DFT results

[r2SCAN meta-GGA] trigonal AcCrPoO₆ (No. 163): electron density of states mass = 2.0 m_e, effective density of conduction states at 300 K = 7.3e+19 per cm³, distance to the next conduction band of its spin = 0.03 eV, hole mass = 5.9 m_e, hole density of states mass = 7.0 m_e, effective density of valence states at 300 K = 4.7e+20 per cm³
[r²SCAN+U+rVV10 shifted to the HSE06 gap] InVBr3 (Pnma): computed onset above band gap = 0.31 eV, onset of direct absorption at 10 per μm = 3.45 eV, direct absorption at 589 nm = 0.00 per μm, efficiency of an ideal solar cell 0.5 μm thick by direct absorption = 10.4 %